First-principles data

| compound | space group | case | theory | remark | result |
|---|---|---|---|---|---|
| Sr6ZrO8 | Fm-3m | +3% uniaxial strain along [111] | MACE-MPA-0 (machine-learned potential) | - | energy relative to the unstrained structure 6.336 meV/atom; uniaxial normal stress (compression negative) 3.809 GPa |
| Cr1 Ir3 Mn3 V1 | P6̄m2, hexagonal | - | r2SCAN-L | - | near-Fermi-level density of states (DOS, window half-width ≈ 0.2 eV) 1.398 states/eV per atom |
| Al1 Pd2 | I4/mmm, tetragonal | constrained to the AlAu₂ lattice | HSE06 hybrid DFT | without LO-TO splitting | highest Γ-point phonon frequency 187 1/cm |
| F6 Ga1 Na1 Sn1 | P3, trigonal | - | r2SCAN+rVV10 | - | C33 40.66 GPa; C44 13.23 GPa; ν_VRH 0.270; longitudinal wave velocity of the polycrystalline aggregate 3.532 km/s; transverse elastic wave velocity in the polycrystal 1.984 km/s; Debye temperature (elastic) 279.2 K |
| Cu4 P2 Sr1 | R3̄m, rhombohedral | - | HSE06 hybrid DFT | - | ΔHf -0.49 eV per atom |
| K1 Rb1 Sn1 Te4 Zn1 | I222, orthorhombic | - | r2SCAN meta-GGA | doubtful | mean high-frequency relative permittivity 6.653; isotropically averaged refractive index n(λ → ∞) 2.579 |
| Au3Sn6BiSb2 | C2/m | - | PET-OMat-S (machine-learned potential) | - | G_VRH 23.58 GPa; Young's modulus (Voigt–Reuss–Hill average) 62.23 GPa; highest Γ-point phonon frequency of the simulation cell 118.6 1/cm; mixing energy relative to AuSn₂Sb and AuSn₂Bi in the R3̄m structure -0.678 meV/atom; ν_VRH 0.320; longitudinal wave velocity of the polycrystalline aggregate 3.135 km/s |
| Y2Ni2Sn | Immm | - | HSE06 hybrid DFT | - | near-Fermi-level density of states (DOS, window half-width ≈ 0.2 eV) 0.425 states/eV per atom |
| MgCdHg2Te4 | Pm | - | PBEsol+D3(BJ) | without LO-TO splitting | highest Γ-point phonon frequency 276 1/cm |
| Se1 Sr2 Te1 | R3̄m, rhombohedral | - | HSE06 hybrid DFT | - | theoretical lowest direct bandgap 3.170 eV |
| Ba1 Bi2 Ca2 O1 Sr1 | I4mm, tetragonal | - | DFT (PBEsol) | - | lowest optical phonon frequency at Γ (imaginary shown as negative) 51.90 1/cm |
| Co1 La1 O6 Po1 | P312, trigonal | +1.5% (0001) biaxial strain | PET-MAD-S 1.6 (machine-learned potential) | - | average volume per atom 13.8 Å³ per atom |